| compound | space group | method | magnetization M [μB/atom] |
|---|---|---|---|
| V (vanadium) | Im-3m | optB88-vdW | 0.00 |